| Compound | Symmetry | Functional | Remark | ΔE_mix vs. R-3c LiBiO3 and R-3c NaBiO3 [meV per atom] |
|---|---|---|---|---|
| Bi2LiNaO6 | R32 | SevenNet-l3i5+D3(BJ) (machine-learned potential) | doubtful: the cell and its end members may not have kept one structure | 19.88 |